Simulation summary

compound & symmetry & case & functional & mean density of states in a window of roughly ±0.4 eV centred on EF [states/eV per atom] \\
\hline
HfZrCr₄ & F-43m, #216 & neutral vacant Hf site (VHf), 24-atom host supercell & LDA & 1.148 \\
Sn₆CGe₅ & P1, #1 & - & HISS & 0.114 \\
Ca₂Nb₂SnGe & Cmcm, #63 & - & HISS & 0.466 \\
Sc₄Pd₂AgGa & R-3m, #166 & neutral vacant Ag site (VAg), 32-atom host supercell & LDA & 0.826 \\